DFT results

- S diffusion in Ir (bulk): r2SCAN+rVV10 (remark: the same calculation in r2SCAN missed its lab check) migration energy of the S–vacancy pair on Ir sites 2.03 eV